tetragonal Co9PtNi2 [P4/mmm, tetragonal] was studied in EAM (force field), where its Hill shear modulus equals 61.59 GPa, its E_Hill equals 165.9 GPa, its C11 equals 221.7 GPa, its C12 equals 158.8 GPa, its C13 equals 159.9 GPa and its C33 equals 219.1 GPa.
Within MACE-MPA-0 (machine-learned potential), K2BiNbO6 [Fm-3m] is found to have a Hill shear modulus of 84.77 GPa, an E_Hill of 206.5 GPa, a C11 of 274.6 GPa, a C12 of 45.91 GPa, a C44 of 69.27 GPa and a VRH Poisson's ratio of 0.218.
trigonal W2S3Se [P3m1, trigonal] was studied in GFN1-xTB (tight binding), where its Hill shear modulus equals 38.48 GPa, its E_Hill equals 95.55 GPa, its C11 equals 200.2 GPa, its C12 equals 34.10 GPa and its C13 equals 13.95 GPa.
monoclinic PtIr3GeSi3 [Pm, monoclinic] was studied in MACE-MPA-0 (machine-learned potential), where its Hill shear modulus equals 88.89 GPa, its E_Hill equals 232.6 GPa, its VRH Poisson's ratio equals 0.308, its polycrystalline P-wave velocity equals 5.002 km s⁻¹, its transverse elastic wave velocity in the polycrystal equals 2.633 km s⁻¹ and its Debye temperature (elastic) equals 355.1 K.